Formula; Symmetry; System; Method; Remark; Result
Ba₂Ga₄Pd₃Sn; C222, no. 21; -; r2SCAN; -; density of states within about 0.4 eV of the Fermi level 0.517 states/eV per atom
Ir₂Mo (100) surface; Pnma, no. 62; 7.1 Å film; HSE06; -; calculated band gap 0.0 eV
PtSe₃TaTe; Cm, no. 8; 2D sheet, 3 layers; rVV10; -; cleavage energy 0.5 J/m²
ordered Sc₀.₈₇₅Al₀.₁₂₅N; Pmmm, no. 47; neutral V(N) defect (site 3 of 4), 32-atom cell, from the pure elements; OFR2; doubtful: it includes the strain energy of another functional's geometry; formation energy 4.1 eV
HfS₆TiZr; Cm, no. 8; -; HLE16; doubtful; electron effective mass 1.03 electron masses
KNbO₄Rb₂; I4̄2m, no. 121; neutral V(K) defect, 40-atom cell, from the pure elements; optB88-vdW; doubtful: it includes the strain energy of another functional's geometry; formation energy 4.2 eV
Au₂MgYZn₂ (112̄0) surface; P3̄m1, no. 164; 8.9 Å film; r2SCAN+D3(BJ); -; calculated band gap 0.0 eV
NiTe (112̄0) surface; R3m, no. 160; 20.7 Å film; r2SCAN; -; work function 4.7 eV